formula & system & functional & remark & transition level above valence band of Si0.75Ge0.25 (0/-1) [eV] & transition level above valence band of Si0.75Ge0.25 (0/-2) [eV] & transition level above valence band of Si0.75Ge0.25 (-1/-2) [eV] \\
\hline
O vacancy in the near-interface region of SiO$_{2}$ on strained Si$_{0.75}$Ge$_{0.25}$(110) (matched to Si) & 0.3 Å into the a-SiO$_{2}$ from interface 1 & r2SCAN meta-GGA & one site in one model; one charge is only metastable; includes a wider rearrangement of the stack; the same calculation in HSE06 missed its lab check & 2.21 & 1.46 & 0.71 \\